[DFT-PBEsol] nickel germanide (NiGe) (space group P63/mmc, No. 194): mean density of states in a window of roughly ±0.2 eV centred on EF = 0.473 states/eV per atom, average vF = 6.808 10⁵ m/s
[DFT (r2SCAN)] Ag5HF4 (space group R-3m, No. 166): mean density of states in a window of roughly ±0.2 eV centred on EF = 0.059 states/eV per atom
[HLE17] PdNi5 (space group P-62m), on the lattice of MnNi5: mean density of states in a window of roughly ±0.2 eV centred on EF = 1.523 states/eV per atom, spin polarisation near the Fermi level = -84.14 %, highest spin moment of any atom = 0.635 Bohr magnetons
[DFT-PBEsol] Ca-Pd-Ag compound Ca5PdAg4 (space group P4/mmm, No. 123): mean density of states in a window of roughly ±0.2 eV centred on EF = 0.594 states/eV per atom, modulus of rigidity (Hill average) = 19.88 GPa, Hill Young's modulus EH = 51.96 GPa, stiffness matrix element C11 = 67.57 GPa, stiffness matrix element C12 = 32.66 GPa, stiffness matrix element C13 = 35.74 GPa
[BEEF-vdW] Rh-Cu-Al compound RhCuAl4 (space group C2/m, No. 12): mean density of states in a window of roughly ±0.2 eV centred on EF = 0.299 states/eV per atom
[HISS] Pt-Zr compound Pt8Zr (space group I4/mmm, No. 139): mean density of states in a window of roughly ±0.2 eV centred on EF = 0.674 states/eV per atom
[DFT-PBEsol] MoNiCuAl (space group P4mm): mean density of states in a window of roughly ±0.2 eV centred on EF = 0.517 states/eV per atom, average vF = 4.555 10⁵ m/s
[rev-vdW-DF2] zirconium selenide (ZrSe3) (space group Cmcm, No. 63), at 2 GPa: mean density of states in a window of roughly ±0.2 eV centred on EF = 0.273 states/eV per atom